Calculated properties

Q: What does r2SCAN ΔSCF on r2SCAN+rVV10 geometries give for a Cl atom (in Cl3Si; bonded to Si; one of 6 alike) of the adsorbed product of the step Si2Cl6 → SiCl3* + SiCl3* (SiCl3 = trichlorosilyl) on clean Ge(100)-p(2×2) surface with asymmetric dimers (coverage 0.78 × 10¹⁴ cm⁻²) (remark: not checked against measurements; the product may have lower forms)?
A: The Cl 2p3/2 binding energy shift relative to Cl bonded to Si in gas-phase Si₂Cl₆ is -2.14 eV, the initial-state contribution to the chlorine 2p3/2 chemical shift from chlorine bonded to silicon in Si₂Cl₆ vapour is -0.43 eV and the screening contribution to the Cl 2p3/2 binding energy shift with respect to Cl bound to Si in gaseous Si₂Cl₆ is -1.71 eV.